| compound | system | theory | remark | result |
|---|---|---|---|---|
| wurtzite GaN with 4.17% Ca and 4.17% Ti on the cation sublattice | zero stress, single Ga44Ca2Ti2N48 SQS, homogeneous polarization switching via the nonpolar h-BN-like phase | r²SCAN+rVV10 | not checked against measurements | switching barrier 421.4 meV per formula unit; energy of the reversed state relative to the start, with the dopants left in place 2.7 meV per formula unit; spontaneous polarization (half the charge switched along c) 131.3 μC/cm² |
| polar orthorhombic (Pca21) ZrO2 with Gd on 6.25% of the cation sites and compensating vacancies on 1.56% of the O sites | (111) film, in-plane biaxial strain +1%, a single quasi-random Zr30Gd2O63 configuration, best (lowest) unconstrained path found for reversing P in 32 f.u. | r²SCAN+rVV10 | not checked against measurements | switching barrier 11.7 meV per formula unit |